Calculated properties

When one impact of a neutral 25 eV Ne atom on Si(100)-(2×1):Br with one Br per dimer Si atom (θi = 0°, b = 0.93 Å from Br at +2.1 Å and 0.70 Å from Si at 0 Å relative to the top, T_slab = 0 K, at max force on the projectile) is calculated with r²SCAN+rVV10 on r²SCAN geometries (remark: not checked against measurements; one trajectory, not a mean), the potential energy change ΔE_pot from the resting slab and far-off projectile is 12.46 eV.
When random substitution of tantalum by gallium in Ta (space group Im-3m) (mean over directions with stationary atoms, 3.0 defects for every 100 sites of the host lattice) is calculated with LDA + Kubo-Greenwood on PBEsol geometries, the electrical resistivity in the T → 0 limit is 16.4 μΩ·cm and the residual resistivity per unit defect concentration is 5.5 μΩ cm per % of sites.
When an In atom (bonded to 3 Cl, and to 2 O of the surface) of intact adsorbed InCl3 on hydroxyl-covered monoclinic HfO2(-111) with OH densities of 2.3 nm⁻² (terminal) and 2.3 nm⁻² (bridging) (θ = 0.76 nm⁻²) is calculated with r²SCAN ΔSCF on r²SCAN+rVV10 geometries (remark: its lab check passed, but had no case like this; its calibration, in a metal, may not carry over), the In 3d5/2 core ionization energy (relative to the vacuum level of the surface with no adsorbate, calibrated using one experimental peak) is 450.35 eV.
We ran transition-state theory with Eckart tunneling on CCSD(T)//ωB97X-D3(BJ) on the gas-phase abstraction RhCl3 + GeH3 → RhCl2 + GeH3Cl (remark: not checked against measurements; in ωB97M-V at 300 °C it's limited by collisions, so only an upper bound; a ground state's spin is unsure; needs a change of spin, so may be far slower; overstated, as the saddle lies below the reactants; its basis overbinds saddles with such heavy atoms, so the barrier is probably too low) and found that its log10 of the high-pressure limiting rate coefficient in cm³ molecule⁻¹ s⁻¹ for the doublet channel at 100 °C is -9.5, its log10 of the high-pressure limiting rate coefficient in cm³ molecule⁻¹ s⁻¹ for the doublet channel at 200 °C is -9.5, its log10 of the high-pressure limiting rate coefficient in cm³ molecule⁻¹ s⁻¹ for the doublet channel at 300 °C is -9.4 and its log10 of the high-pressure limiting rate coefficient in cm³ molecule⁻¹ s⁻¹ for the doublet channel at 400 °C is -9.4.
When an O vacancy holding one H (charge 0; as H on metal; the missing O was bonded to 1 Ga and 2 Zn; nearest metals Ga at 1.6 Å, Zn at 1.9 Å, Zn at 1.9 Å, Zn at 2.9 Å and Ga at 3.2 Å) in amorphous Ga-Zn oxide (Ga:Zn = 1:5) is calculated with HSE06 on r²SCAN geometries (remark: not checked against measurements; a learned potential made the glass; it may ionize in a larger cell; this form is never the stable one in HSE06), the standard deviation of the full EPR spectrum due to In, Ga and H hyperfine splittings is 73.4 mT, the overall ESR hyperfine broadening from In, Ga and H nuclei (standard deviation σ, single dominant nucleus excluded) is 3.7 mT and the PR_spin (fraction of cell, ≈150 atoms) is 0.049.
When the reaction Al(CH3)3* → Al(CH3)2* + CH3* on Al-terminated γ-TiAl(110) precovered with 17.5 F per nm² (surface cell area 1.37 nm²) is calculated with optB88-vdW//rev-vdW-DF2 (remark: this method puts whole depositions too far uphill; the surface itself rearranges; an adsorbed state may be short-lived; the layer rearranges into a lower form than its reference; the layer has a lower arrangement that the search missed; the search may have missed a lower arrangement of the layer; may include a further rebuilding of the surface), the reaction energy for separately adsorbed reactants and products is -1.31 eV.
When the reaction 2 Ru(Me-amd)2(CO)2(g) + 3 SiH4(g) → Ru2Si3(s) + 4 CH3NCCH2(g) + 2 C2H4(g) + 4 CO(g) + 4 H2(g) + 4 NH3(g) (Me-amd: N,N'-dimethylacetamidinate) is calculated with ωB97M(2) with measured sublimation enthalpies and rev-vdW-DF2's formation energy of the solid (remark: the same calculation in ωB97M-V missed its lab check), the heat of reaction at 298 K (ΔH) is 5.05 eV.
When the reactant complex of the gas-phase protolysis Ta(NH2)Br4 + NH3 → Ta(NH2)2Br3 + HBr (singlet) is calculated with ωB97M-V//ωB97X-D3(BJ) (remark: not checked against measurements), the H_rel (298 K, separated reactants as zero) is -100.2 kJ mol⁻¹.